crystal; case; method; mean length of its Ge-Ge bonds to the surface (before the kick) [Å]
bare (100) face of Ge with tilted dimers in p(2×2) periodicity; recoil ejection of Ge from the surface, kick 25° from the outward normal at a random open azimuth to the Ge atom, which has 3 Ge-Ge bonds to the surface and is outermost, 1.28 nm² cell at 0 K; r²SCAN; 2.53